Simulation summary

Q: What does HSEsol give for orthorhombic WRu6Ti5 [Cmmm] (on the lattice of WRu6Al5)?
A: The theoretical bandgap energy is 0.0 eV.

Task: estimate the r²SCAN result for monoclinic Ru3Pt2Ag [Cm] (+0.5% biaxial strain in the (001) plane).
Answer: lattice constant a 14.43 Å, lattice parameter b 2.738 Å, unit-cell edge length c 4.777 Å, density ρ 14.96 g cm⁻³, average nearest-neighbor distance 2.645 Å and shortest bond length from Pt to its first coordination sphere 2.617 Å

Q: What does mTASK give for SrRuTeO6 [P312] (-0.75% biaxial strain in the (0001) plane)?
A: The maximum atom-resolved spin moment is 1.617 μ_B.

Task: estimate the HSE result for monoclinic Gd2Ti2O7 [C2/m].
Answer: magnetic moment 1.3 μB/atom

Task: estimate the r²SCAN result for monoclinic VMo2S4 [C2/m].
Answer: density of states within about 0.2 eV of the Fermi energy 0.332 states/eV per atom, spin polarisation in the vicinity of the Fermi level 27.64 % and maximum atom-resolved spin moment 1.930 μ_B

Task: estimate the LDA result for orthorhombic HfNiSi2 [Pmn2_1] (on the lattice of NiPtSi2).
Answer: theoretical bandgap energy 0.0 eV

Task: estimate the GGA-PBEsol result for orthorhombic Ti3Rh2Cu2Al [Pmm2].
Answer: density ρ 7.349 g cm⁻³, average nearest-neighbor distance 2.495 Å, lattice constant a 4.280 Å, lattice parameter b 4.361 Å, unit-cell edge length c 6.094 Å and average Rh-site bond length (14 nearest neighbors) 2.805 Å

Task: estimate the r2SCANh result for orthorhombic WO3 [Pbcn] (at 12 GPa).
Answer: theoretical bandgap energy 2.9 eV
In the lab, WO3 (P21/c) at ambient pressure shows a band gap of 2.8 eV (approximate).